{"formula": "CaGeSeO6", "sg": "P-6c2, no. 188", "xc": "DD-r2SCANH with spin-orbit coupling", "difference between the lowest direct and fundamental band gaps (E_dir − E_g) in DD-r2SCANH [eV]": 0.22}
{"formula": "LiGaTi2O6", "sg": "R3, no. 146", "xc": "DD-r2SCANH with spin-orbit coupling", "difference between the lowest direct and fundamental band gaps (E_dir − E_g) in DD-r2SCANH [eV]": 0.22}
{"formula": "BeWO4 (beryllium tungstate)", "sg": "I4_1/amd, no. 141", "xc": "DD-r2SCANH with spin-orbit coupling", "difference between the lowest direct and fundamental band gaps (E_dir − E_g) in DD-r2SCANH [eV]": 0.18}
{"formula": "HfSnO4", "sg": "C2/c, no. 15", "xc": "DD-r2SCANH with spin-orbit coupling", "difference between the lowest direct and fundamental band gaps (E_dir − E_g) in DD-r2SCANH [eV]": 0.11}
{"formula": "KBaSnNbO6", "sg": "F-43m, no. 216", "xc": "DD-r2SCANH with spin-orbit coupling", "difference between the lowest direct and fundamental band gaps (E_dir − E_g) in DD-r2SCANH [eV]": 0.00}
{"formula": "KTlGa2Te3", "sg": "P2/m, no. 10", "xc": "DD-r2SCANH with spin-orbit coupling", "difference between the lowest direct and fundamental band gaps (E_dir − E_g) in DD-r2SCANH [eV]": 0.02}
{"formula": "KNbO3 (potassium niobate)", "sg": "Cc, no. 9", "xc": "DD-r2SCANH with spin-orbit coupling", "difference between the lowest direct and fundamental band gaps (E_dir − E_g) in DD-r2SCANH [eV]": 0.20}
{"formula": "GaAsS3", "sg": "Cmc2_1, no. 36", "xc": "DD-r2SCANH with spin-orbit coupling", "difference between the lowest direct and fundamental band gaps (E_dir − E_g) in DD-r2SCANH [eV]": 0.34}
{"formula": "WO3 (tungsten trioxide)", "sg": "P2_1/c, no. 14", "xc": "DD-r2SCANH with spin-orbit coupling", "difference between the lowest direct and fundamental band gaps (E_dir − E_g) in DD-r2SCANH [eV]": 0.00}
{"formula": "KSrGeNbO6", "sg": "F-43m", "xc": "DD-r2SCANH with spin-orbit coupling", "difference between the lowest direct and fundamental band gaps (E_dir − E_g) in DD-r2SCANH [eV]": 0.00}
{"formula": "InSnSbO6", "sg": "P4_2nm, no. 102", "xc": "DD-r2SCANH with spin-orbit coupling", "difference between the lowest direct and fundamental band gaps (E_dir − E_g) in DD-r2SCANH [eV]": 0.00}
{"formula": "ZnAl3GeN5", "sg": "P222_1, no. 17", "xc": "DD-r2SCANH with spin-orbit coupling", "difference between the lowest direct and fundamental band gaps (E_dir − E_g) in DD-r2SCANH [eV]": 0.00}
{"formula": "CaAs2O6", "sg": "P6_3/mcm, no. 193", "xc": "DD-r2SCANH with spin-orbit coupling", "difference between the lowest direct and fundamental band gaps (E_dir − E_g) in DD-r2SCANH [eV]": 0.31}
{"formula": "Cs2AlRe(CN)6", "sg": "Fm-3m, no. 225", "xc": "DD-r2SCANH with spin-orbit coupling", "difference between the lowest direct and fundamental band gaps (E_dir − E_g) in DD-r2SCANH [eV]": 0.35}
{"formula": "Cs2NaAs3O9", "sg": "P2_1/c, no. 14", "xc": "DD-r2SCANH with spin-orbit coupling", "difference between the lowest direct and fundamental band gaps (E_dir − E_g) in DD-r2SCANH [eV]": 0.00}
{"formula": "NaAsSeS", "sg": "Pm, no. 6", "xc": "DD-r2SCANH with spin-orbit coupling", "difference between the lowest direct and fundamental band gaps (E_dir − E_g) in DD-r2SCANH [eV]": 0.06}
{"formula": "HfP2S6", "sg": "R3, no. 146", "xc": "DD-r2SCANH with spin-orbit coupling", "difference between the lowest direct and fundamental band gaps (E_dir − E_g) in DD-r2SCANH [eV]": 0.06}
{"formula": "MgZnSi2N4", "sg": "P2_1, no. 4", "xc": "DD-r2SCANH with spin-orbit coupling", "difference between the lowest direct and fundamental band gaps (E_dir − E_g) in DD-r2SCANH [eV]": 0.39}
{"formula": "In2Al3As5", "sg": "Imm2, no. 44", "xc": "DD-r2SCANH with spin-orbit coupling", "difference between the lowest direct and fundamental band gaps (E_dir − E_g) in DD-r2SCANH [eV]": 0.00}
{"formula": "LuHfHO3", "sg": "R3m, no. 160", "xc": "DD-r2SCANH with spin-orbit coupling", "difference between the lowest direct and fundamental band gaps (E_dir − E_g) in DD-r2SCANH [eV]": 0.00}
{"formula": "TeSeO4", "sg": "Pmc2_1, no. 26", "xc": "DD-r2SCANH with spin-orbit coupling", "difference between the lowest direct and fundamental band gaps (E_dir − E_g) in DD-r2SCANH [eV]": 0.06}
{"formula": "Al5BO5", "sg": "P3, no. 143", "xc": "DD-r2SCANH", "difference between the lowest direct and fundamental band gaps (E_dir − E_g) in DD-r2SCANH [eV]": 0.23}
{"formula": "HgGeF6", "sg": "R-3", "xc": "DD-r2SCANH with spin-orbit coupling", "difference between the lowest direct and fundamental band gaps (E_dir − E_g) in DD-r2SCANH [eV]": 0.00}
{"formula": "perovskite lanthanum hafnium oxynitride", "xc": "DD-r2SCANH with spin-orbit coupling", "difference between the lowest direct and fundamental band gaps (E_dir − E_g) in DD-r2SCANH [eV]": 0.00}